MnCu4ZnGaSn (P4/mmm, No. 123) | DFT (PBEsol) | DOS within ~0.2 eV of E_F: 0.331 states/eV per atom | spin polarisation in the vicinity of the Fermi level: -21.81 % | highest spin magnetic moment among all atomic sites: 3.407 Bohr magnetons
Zr3MoRu2Si3 (Amm2, No. 38), -1% uniaxial strain along [001] | DFT (PBEsol) (remark: doubtful: the average over energy may be far from the value at the Fermi level itself, and can even change the other way) | DOS within ~0.2 eV of E_F: 0.361 states/eV per atom
VPtSe3Te (Pm) | vdW-DF2 | DOS within ~0.2 eV of E_F: 0.209 states/eV per atom | spin polarisation in the vicinity of the Fermi level: 37.20 % | highest spin magnetic moment among all atomic sites: 1.230 Bohr magnetons
Rh3NiGa2 (P-3m1), -3% uniaxial strain along [1-100], other dimensions held | r2SCAN meta-GGA | DOS within ~0.2 eV of E_F: 0.490 states/eV per atom | spin polarisation in the vicinity of the Fermi level: -56.56 % | highest spin magnetic moment among all atomic sites: 0.962 Bohr magnetons | E_strain: 14.92 meV/atom | uniaxial stress (+ tensile, − compressive): -11.68 GPa